Computed values

1. Co₂FeMn (P4mm): WC (remark: doubtful) mean density of states in a window of roughly ±0.2 eV centred on E_F 1.370 states/eV per atom, mean magnitude of the group velocity on the Fermi surface 2.643 10⁵ m/s, spin polarisation of the electronic states near the Fermi level -18.01 %, largest atomic spin magnetic moment 1.857 μ_B
2. L12 FeNi3 (Pm-3m), +1.5% uniaxial strain along [111]: PBEsol mean density of states in a window of roughly ±0.2 eV centred on E_F 0.712 states/eV per atom, mean magnitude of the group velocity on the Fermi surface 3.327 10⁵ m/s, spin polarisation of the electronic states near the Fermi level -58.88 %, largest atomic spin magnetic moment 2.872 μ_B, energy difference ΔE with respect to the unstrained lattice 2.533 meV atom⁻¹, tension-positive uniaxial stress 5.350 GPa; vs measured: unstrained Fe0.25Ni0.75 (Pm-3m): ordered moment = 3.1 μB (single crystal, for Fe, 300 K, atomically ordered, neutron scattering)
3. RuSn2 (I4/mcm), at 20 GPa: SCAN mean density of states in a window of roughly ±0.2 eV centred on E_F 0.521 states/eV per atom
4. D022 VAl3 (I4/mmm), +3.6% biaxial strain in the (001) plane, other dimensions held: PBEsol mean density of states in a window of roughly ±0.2 eV centred on E_F 0.278 states/eV per atom, mean magnitude of the group velocity on the Fermi surface 1.874 10⁵ m/s, energy difference ΔE with respect to the unstrained lattice 35.35 meV atom⁻¹, average in-plane normal stress (+ tensile, − compressive) 10.07 GPa
5. AlTiCo (I4mm): PBEsol mean density of states in a window of roughly ±0.2 eV centred on E_F 0.940 states/eV per atom, mean magnitude of the group velocity on the Fermi surface 2.336 10⁵ m/s, G_H 75.28 GPa, VRH-averaged elastic modulus E 194.3 GPa, elastic constant C11 259.8 GPa, elastic constant C12 85.60 GPa
6. NiSi2 (Fm-3m), -2.4% biaxial strain in the (110) plane, other dimensions held: r2SCAN mean density of states in a window of roughly ±0.2 eV centred on E_F 0.254 states/eV per atom, mean magnitude of the group velocity on the Fermi surface 6.316 10⁵ m/s
7. Ge₂SbGaTe₅ (P3m1), +0.8% biaxial strain in the (0001) plane: rev-vdW-DF2 mean density of states in a window of roughly ±0.2 eV centred on E_F 0.278 states/eV per atom, energy difference ΔE with respect to the unstrained lattice 0.658 meV atom⁻¹, average in-plane normal stress (+ tensile, − compressive) 0.513 GPa
8. W₂Ta₃C₅ (I4/mmm): PBEsol mean density of states in a window of roughly ±0.2 eV centred on E_F 0.346 states/eV per atom
9. V₂TiSi₂C₅ (R3m), on the lattice of TiMo2Si2C5: MS2 mean density of states in a window of roughly ±0.2 eV centred on E_F 0.364 states/eV per atom, spin polarisation of the electronic states near the Fermi level 37.17 %, largest atomic spin magnetic moment 0.298 μ_B
10. Ga₃Li (Pm3̄m): PBEsol mean density of states in a window of roughly ±0.2 eV centred on E_F 0.349 states/eV per atom, G_H 23.22 GPa, VRH-averaged elastic modulus E 61.16 GPa, elastic constant C11 91.87 GPa, elastic constant C12 37.69 GPa, elastic constant C44 20.94 GPa
11. Ni₂Zr₃CoSi₃ (P3m1): PBEsol mean density of states in a window of roughly ±0.2 eV centred on E_F 0.564 states/eV per atom
12. CoCuAl (F-43m): PBE mean density of states in a window of roughly ±0.2 eV centred on E_F 0.891 states/eV per atom, mean magnitude of the group velocity on the Fermi surface 2.898 10⁵ m/s, free-carrier plasma energy averaged over all directions 4.018 eV, orientation-averaged ρλ product 11.06 10⁻¹⁶ Ω m²